Simulation summary

compound  space group  theory  remark  energy of formation [eV per atom]
half-Heusler FeTaSb  -  r2SCAN+rVV10  -  -0.2
Ba4Se3SI4  No. 5  DFT (PBEsol)  -  -1.7
Au5MgSr  No. 119  DFT-LDA  doubtful: it includes the strain energy of another functional's geometry  -0.5
InCr2  No. 139  r2SCAN meta-GGA  -  0.4